Compound & Symmetry & System & Theory & Result \\
\hline
Lu$_2$Pt$_5$Si$_2$ & P4/mmm & - & PBEsol & elastic constant C33 298.3 GPa; elastic constant C44 90.95 GPa; Poisson's ratio (Hill average) 0.334; longitudinal speed of sound in a polycrystal 4.232 km/s; transverse speed of sound in a polycrystal 2.113 km/s; elastic Debye temperature 277.9 K \\
Sr$_2$ZrNi$_3$Sb$_4$ & P$\bar{4}$m2 & - & r2SCAN & elastic constant C33 126.2 GPa; elastic constant C44 3.54 GPa; Poisson's ratio (Hill average) 0.414; longitudinal speed of sound in a polycrystal 3.776 km/s; transverse speed of sound in a polycrystal 1.449 km/s; elastic Debye temperature 173.3 K \\
MgCuP & P4/nmm & - & BEEF-vdW & elastic constant C33 154.3 GPa; elastic constant C44 56.50 GPa; Poisson's ratio (Hill average) 0.284; longitudinal speed of sound in a polycrystal 5.902 km/s; transverse speed of sound in a polycrystal 3.239 km/s; elastic Debye temperature 432.4 K \\
Ti4GaC2S & P-6m2 & - & PBEsol & elastic constant C33 312.2 GPa; elastic constant C44 137.0 GPa; Poisson's ratio (Hill average) 0.189; longitudinal speed of sound in a polycrystal 8.121 km/s; transverse speed of sound in a polycrystal 5.030 km/s; elastic Debye temperature 707.1 K \\
MgCdBe$_2$Te$_4$ & P3m1 & - & r2SCAN & elastic constant C33 109.0 GPa; elastic constant C44 13.89 GPa; Poisson's ratio (Hill average) 0.312; longitudinal speed of sound in a polycrystal 3.853 km/s; transverse speed of sound in a polycrystal 2.014 km/s; elastic Debye temperature 220.0 K \\
Sc$_2$LiCu$_2$ & I4/mmm & - & r2SCAN & elastic constant C33 62.88 GPa; elastic constant C44 40.05 GPa; Poisson's ratio (Hill average) 0.256; longitudinal speed of sound in a polycrystal 4.799 km/s; transverse speed of sound in a polycrystal 2.748 km/s; elastic Debye temperature 350.0 K \\
Ti6N6TeS2 & P-31m & - & PBEsol & elastic constant C33 245.3 GPa; elastic constant C44 76.11 GPa; Poisson's ratio (Hill average) 0.316; longitudinal speed of sound in a polycrystal 7.168 km/s; transverse speed of sound in a polycrystal 3.721 km/s; elastic Debye temperature 533.2 K \\
ScRuSn$_5$ & P4/mmm & - & HSE06 & elastic constant C33 118.3 GPa; elastic constant C44 23.61 GPa; Poisson's ratio (Hill average) 0.360; longitudinal speed of sound in a polycrystal 3.924 km/s; transverse speed of sound in a polycrystal 1.833 km/s; elastic Debye temperature 217.3 K \\
LiIrSi$_2$O$_6$ & R3 & - & PBEsol & elastic constant C33 346.6 GPa; elastic constant C44 96.65 GPa; Poisson's ratio (Hill average) 0.294; longitudinal speed of sound in a polycrystal 7.252 km/s; transverse speed of sound in a polycrystal 3.915 km/s; elastic Debye temperature 635.9 K \\
VIr$_7$ & P$\bar{6}$m2 & - & r2SCAN & elastic constant C33 685.8 GPa; elastic constant C44 117.7 GPa; Poisson's ratio (Hill average) 0.297; longitudinal speed of sound in a polycrystal 5.335 km/s; transverse speed of sound in a polycrystal 2.866 km/s; elastic Debye temperature 395.1 K \\
CIN & R3m & - & HSE06+D3 & elastic constant C33 80.75 GPa; elastic constant C44 1.48 GPa; Poisson's ratio (Hill average) 0.258 \\
GeSi$_8$C & R3m & - & PBEsol & elastic constant C33 224.3 GPa; elastic constant C44 55.58 GPa; Poisson's ratio (Hill average) 0.254; Vickers hardness (empirical estimate) 8.575 GPa; longitudinal speed of sound in a polycrystal 7.825 km/s; transverse speed of sound in a polycrystal 4.496 km/s \\
CdAl$_2$O$_4$ (cadmium aluminum oxide) & P$\bar{4}$2m & on the lattice of CdGa2O4 & r2SCAN & elastic constant C33 147.8 GPa; elastic constant C44 41.42 GPa; Poisson's ratio (Hill average) 0.277; longitudinal speed of sound in a polycrystal 6.206 km/s; transverse speed of sound in a polycrystal 3.446 km/s; elastic Debye temperature 471.9 K \\
Sn$_2$CdS$_3$ & I4/mmm & - & LDA & elastic constant C33 147.9 GPa; elastic constant C44 15.14 GPa; Poisson's ratio (Hill average) 0.299; longitudinal speed of sound in a polycrystal 4.262 km/s; transverse speed of sound in a polycrystal 2.280 km/s; elastic Debye temperature 270.4 K \\
TiSiC2 & P63mc & - & PBEsol & elastic constant C33 365.8 GPa; elastic constant C44 33.93 GPa; Poisson's ratio (Hill average) 0.331; longitudinal speed of sound in a polycrystal 8.903 km/s; transverse speed of sound in a polycrystal 4.476 km/s; elastic Debye temperature 660.5 K \\
ZrNiAgSi$_2$ & I$\bar{4}$m2 & - & HSE06 & elastic constant C33 260.5 GPa; elastic constant C44 79.07 GPa; Poisson's ratio (Hill average) 0.299; longitudinal speed of sound in a polycrystal 6.069 km/s; transverse speed of sound in a polycrystal 3.249 km/s; elastic Debye temperature 436.6 K \\
V$_2$MoGe$_2$ & P4/mbm & - & PBEsol & elastic constant C33 247.0 GPa; elastic constant C44 120.6 GPa; Poisson's ratio (Hill average) 0.299; longitudinal speed of sound in a polycrystal 6.256 km/s; transverse speed of sound in a polycrystal 3.350 km/s; elastic Debye temperature 461.0 K \\
Ni$_5$Au$_2$Sb & I4/mmm & on the lattice of Ni5Mn2Sb & r2SCAN & elastic constant C33 323.5 GPa; elastic constant C44 102.0 GPa; Poisson's ratio (Hill average) 0.367; longitudinal speed of sound in a polycrystal 5.321 km/s; transverse speed of sound in a polycrystal 2.441 km/s; elastic Debye temperature 355.5 K \\
ScZr$_4$TiGe$_4$ & P4/m & - & PBEsol & elastic constant C33 201.2 GPa; elastic constant C44 106.8 GPa; Poisson's ratio (Hill average) 0.239; longitudinal speed of sound in a polycrystal 5.954 km/s; transverse speed of sound in a polycrystal 3.489 km/s; elastic Debye temperature 435.6 K \\
Zn$_2$SiTe$_4$ & I$\bar{4}$2m & - & r2SCAN & elastic constant C33 50.50 GPa; elastic constant C44 31.17 GPa; Poisson's ratio (Hill average) 0.248; longitudinal speed of sound in a polycrystal 3.405 km/s; transverse speed of sound in a polycrystal 1.970 km/s; elastic Debye temperature 208.9 K \\
Ag2IrBr6 & R-3 & on the lattice of Ag2IrCl6 & r²SCAN+D3(BJ) & elastic constant C33 79.58 GPa; elastic constant C44 23.50 GPa; Poisson's ratio (Hill average) 0.387 \\
CaPt$_2$AlGa & P4/nmm & - & r2SCAN & elastic constant C33 183.4 GPa; elastic constant C44 47.46 GPa; Poisson's ratio (Hill average) 0.344; longitudinal speed of sound in a polycrystal 4.291 km/s; transverse speed of sound in a polycrystal 2.093 km/s; elastic Debye temperature 264.7 K \\
tetragonal barium zirconium trisulfide & - & - & HSE06 & elastic constant C33 158.8 GPa; elastic constant C44 25.26 GPa; Poisson's ratio (Hill average) 0.298; longitudinal speed of sound in a polycrystal 5.332 km/s; transverse speed of sound in a polycrystal 2.862 km/s; elastic Debye temperature 326.3 K \\
Ba$_2$ZrO$_2$Se$_2$ & I4/mmm & on the lattice of Sr2ZrO2Se2 & HSE06 & elastic constant C33 140.3 GPa; elastic constant C44 26.94 GPa; Poisson's ratio (Hill average) 0.284; longitudinal speed of sound in a polycrystal 5.185 km/s; transverse speed of sound in a polycrystal 2.849 km/s; elastic Debye temperature 345.4 K \\
TaPd$_5$Zn$_4$ & P4/mmm & - & PBEsol & elastic constant C33 213.7 GPa; elastic constant C44 100.4 GPa; Poisson's ratio (Hill average) 0.322; longitudinal speed of sound in a polycrystal 4.885 km/s; transverse speed of sound in a polycrystal 2.505 km/s; elastic Debye temperature 345.5 K \\
RhAu$_3$Cu$_4$ & I4/mmm & - & HISS & elastic constant C33 158.6 GPa; elastic constant C44 82.65 GPa; Poisson's ratio (Hill average) 0.367; longitudinal speed of sound in a polycrystal 3.902 km/s; transverse speed of sound in a polycrystal 1.787 km/s; elastic Debye temperature 247.7 K \\
ScCrC$_2$ & P4/nmm & - & r2SCAN & elastic constant C33 489.5 GPa; elastic constant C44 71.55 GPa; Poisson's ratio (Hill average) 0.300; longitudinal speed of sound in a polycrystal 8.342 km/s; transverse speed of sound in a polycrystal 4.455 km/s; elastic Debye temperature 678.9 K \\
Ir$_8$Li$_3$ZnGe$_4$ & I4/mmm & on the lattice of Co8Li3ZnGe4 & r2SCAN & elastic constant C33 748.1 GPa; elastic constant C44 162.2 GPa; Poisson's ratio (Hill average) 0.320; longitudinal speed of sound in a polycrystal 6.211 km/s; transverse speed of sound in a polycrystal 3.197 km/s; elastic Debye temperature 476.6 K \\
AlPd$_6$Te & P4/mmm & - & PBEsol & elastic constant C33 222.6 GPa; elastic constant C44 64.29 GPa; Poisson's ratio (Hill average) 0.363; longitudinal speed of sound in a polycrystal 4.770 km/s; transverse speed of sound in a polycrystal 2.213 km/s; elastic Debye temperature 299.5 K \\
V$_5$Mo & P$\bar{3}$m1 & - & PBEsol & elastic constant C33 248.2 GPa; elastic constant C44 71.38 GPa; Poisson's ratio (Hill average) 0.395; longitudinal speed of sound in a polycrystal 6.141 km/s; transverse speed of sound in a polycrystal 2.564 km/s; elastic Debye temperature 364.4 K \\
YZn$_2$Al & P6$_3$/mmc & - & r2SCAN & elastic constant C33 88.89 GPa; elastic constant C44 62.09 GPa; Poisson's ratio (Hill average) 0.252; longitudinal speed of sound in a polycrystal 5.066 km/s; transverse speed of sound in a polycrystal 2.917 km/s; elastic Debye temperature 362.4 K \\
NaCdF$_3$ & R3c & - & LDA & elastic constant C33 67.89 GPa; elastic constant C44 20.35 GPa; Poisson's ratio (Hill average) 0.376; longitudinal speed of sound in a polycrystal 4.394 km/s; transverse speed of sound in a polycrystal 1.962 km/s; elastic Debye temperature 278.5 K \\